Computed values

When the (100) surface of Cu2Sb-type MnAlGe (space group P4/nmm) (3.8 Å film) is calculated with PBEsol, the magnetic moment is 1.0 μB per atom.
We ran r2SCAN+rVV10 on a (100) film of TiSi (about 7 Å thick, with V for the outermost Ti) and found that its magnetic moment is 0.4 μB per atom.
We ran RPBE on the (11-20) surface of L11 NiCu (space group R-3m) (8.6 Å film) (remark: doubtful) and found that its magnetic moment is 0.2 μB per atom.
We ran PBEsol on the (112̄0) surface plane of intermetallic CoPd (space group P6̄m2, hexagonal) (t_film = 5.3 Å) and found that its magnetic moment is 1.1 μB per atom.
When a sheet of TiRhCl6 (space group C2) (1 layer) is calculated with LDA, the magnetic moment is 0.1 μB per atom.
We ran PBE on the (110) surface plane of rock-salt manganese monoxide (t_film = 7.9 Å) (remark: not the ground state) and found that its magnetic moment is 2.4 μB per atom.
We ran revPBE on Ni2PdAu (space group Pmm2) and found that its magnetic moment is 0.4 μB per atom.
We ran PBEsol on the (010) surface of Pd4Co2Si3 (space group Amm2) (5.2 Å film) and found that its magnetic moment is 0.2 μB per atom.
We ran LDA on the (111) surface plane of L12 PtNi₃ (space group Pm3̄m, cubic) (t_film = 8.4 Å) and found that its magnetic moment is 0.6 μB per atom.
We ran PBEsol on the (111) surface plane of L12 CuNi₃ (t_film = 8.1 Å) (remark: doubtful) and found that its magnetic moment is 0.4 μB per atom.
When the (112̄0) surface plane of intermetallic RhCo (space group P6̄m2, hexagonal) (t_film = 6.5 Å) is calculated with PBE, the magnetic moment is 1.4 μB per atom.
When the (11-20) surface of CoAg (space group R-3m) (9.3 Å film) is calculated with PBEsol, the magnetic moment is 0.9 μB per atom.
When a two-dimensional (2D) nanosheet of FeCoO₄ (iron cobalt oxide) (space group P2/m, monoclinic) (number of layers: 1) is calculated with r2SCAN+rVV10, the magnetic moment is 0.5 μB per atom.
We ran PBE on a (110)-oriented slab of intermetallic VFe (approximately 10 Å thick, with Ti on the outermost V sites) (remark: doubtful) and found that its magnetic moment is 0.1 μB per atom.
When SrPbNiWO6 (space group F-43m) is calculated with HSE06, the magnetic moment is 0.2 μB per atom.
We ran PBEsol on intermetallic Fe₂PdCo₃Ni₃ (space group P31m, trigonal) and found that its magnetic moment is 1.4 μB per atom.